First-principles data

fcc aluminum by DFT (LDA) => bulk modulus 84 GPa [measured: bulk modulus 75 GPa (pure, soft)]
KLaSn2O6 (space group P4/mmm) by MACE-MPA-0 (machine-learned potential) => bulk modulus 148 GPa